Calculated properties

compound	symmetry	method	volume per atom [Å³/atom]
KAgO2	C2/m	SevenNet-l3i5 (machine-learned potential)	17.5
rhombohedral CuF₆Gd	R3̄m	PBEsol	11.1